{"compound": "Cd5SSe4", "space_group": "I-4m2", "method": "HSE", "calculated band gap [eV]": 1.6}
{"compound": "YPt5As", "space_group": "P4/mmm", "system": "neutral Y vacancy, 28-atom cell, from the pure elements", "method": "SCAN+rVV10", "remark": "doubtful: it includes the strain energy of another functional's geometry", "E_form [eV]": 6.3}
{"compound": "Ni3In", "space_group": "P63/mmc", "system": "Sb atom occupying an In lattice site, 1 in 6", "method": "HSE", "remark": "doubtful: it includes the strain energy of another functional's geometry", "energy of substitution [eV]": -0.5}
{"compound": "Nb3Mo", "space_group": "P4/mmm", "method": "r²SCAN", "lattice parameter a [Å]": 4.607, "lattice constant c [Å]": 3.255, "mass density [g/cm^3]": 9.006, "average nearest-neighbour interatomic distance [Å]": 2.820, "Mo–neighbour distance averaged over the 8 closest atoms [Å]": 2.820}